First-principles data

Crystal  Space group  Case  Method  Remark  Result
tetragonal Ba3InSe4Br  I4/mcm  -  r2SCAN+rVV10  -  rms displacement along one axis at 0 K (Ba) 0.043 Å; rms displacement along one axis at 0 K (In) 0.039 Å; rms displacement along one axis at 0 K (Se) 0.049 Å; rms displacement along one axis at 0 K (Br) 0.054 Å
PdSeO3  P21/m  -  r2SCAN+rVV10  -  mean phonon frequency (Pd) 192 cm-1; mean phonon frequency (Se) 248 cm-1; mean phonon frequency (O) 468 cm-1
orthorhombic Ti2VO4  Fdd2  T/K = 600  r2SCAN+U  -  lattice thermal conductivity 5.0 W/(m K); isotopically pure lattice thermal conductivity 5.0 W/(m K); lattice thermal conductivity in 100 nm grains 4.0 W/(m K); lattice thermal diffusivity 1.4 mm²/s; isochoric heat capacity 3.63 MJ/(m³ K); heat capacity weighted anharmonic linewidth percent of frequency 3.0
tetragonal Sc3SnO  P4/mbm  -  r²SCAN  -  mean on site force constant (Sc) 123 N/m; mean on site force constant (Sn) 123 N/m; mean on site force constant (O) 117 N/m
monoclinic InAlSnF6  Cm  -  r2SCAN+rVV10 and r2SCAN  -  elastic constant (C46) -1.7 GPa
tetragonal Zr3GeO8  I-42m  Zr 3d5/2 core electrons  HSE  -  binding energy from the valence band top 178.13 eV
Sr2CoRhO6  C2/m  at 300 K  r2SCAN+U  metallic, and in good metals electrons carry most of the heat; the lattice part leaves out scattering by electrons, so may be too high  lattice thermal conductivity (a) 3.5 W/(m K); lattice thermal conductivity (b) 3.6 W/(m K); lattice thermal conductivity (c) 3.0 W/(m K)
Cd4TeSe3  Pmm2  electrons  r2SCAN with spin–orbit coupling  -  Seebeck coefficient at 900 K (doping 1e+18 per cm³) -339 μV/K; Seebeck coefficient at 900 K (doping 1e+19 per cm³) -168 μV/K
Fe3O2(PO4)2  P21/c  -  r2SCAN+U  -  net magnetic moment 0.0 μB per atom
hexagonal BaPt  P6_3/mmc  -  HSE06 with spin–orbit coupling  -  undoped Seebeck coefficient (300 K) -16 μV/K; undoped Seebeck coefficient (600 K) -23 μV/K; undoped Seebeck coefficient (900 K) -21 μV/K
orthorhombic Sr2MgSb2  Cmc2_1  free carriers (electrons)  HSE06 with spin–orbit coupling  -  Seebeck coefficient at 300 K (doping 1e+18 per cm³) -376 μV/K; Seebeck coefficient at 300 K (doping 1e+19 per cm³) -188 μV/K; Seebeck coefficient at 300 K (doping 1e+20 per cm³) -56 μV/K
CsGdHgSe3  Cmcm  -  r2SCAN+rVV10  -  isochoric specific heat at 298 K 0.201 J/(g K)